Simulation summary

r2SCAN+rVV10 gives the Bi2Se3(0001)/V2O5(001) interface a work of separation W_sep of 0.226 J/m^2, a shortest film–substrate distance of 2.97 Å and a dipole-induced potential shift at the interface of -1.52 eV.

r2SCAN+rVV10 gives R-3m CuAlO2(01-12) on I4/mmm Ca4P2O(001) a work of separation W_sep of 0.835 J/m^2, a shortest film–substrate distance of 2.24 Å and a dipole-induced potential shift at the interface of 0.643 eV.